rearranged form of bare β-Ga2O3(010), then modified (O replaced by 2 F: 0.7 per nm²), recoil ejection of GaF from the surface, outward-normal kick to the whole GaF group incl. shared ligands, 3 Ga-O and 1 F-Ga bonds to the surface, Ga 0.53 Å below the highest atom, 1.37 nm² cell, 0 K, one trajectory, 16.23 eV recoil
functional: r2SCAN molecular dynamics
magnetization integrated over the atomic spheres of the GaF at 9.01 fs: 0.00 μB
magnetization integrated over the atomic spheres of the GaF at 19.04 fs: 0.00 μB
magnetization integrated over the atomic spheres of the GaF at 29.08 fs: 0.17 μB
magnetization integrated over the atomic spheres of the GaF at 41.99 fs: 0.34 μB
magnetization integrated over the atomic spheres of the GaF at 55.82 fs: 0.42 μB
magnetization integrated over the atomic spheres of the GaF at 71.67 fs: 0.36 μB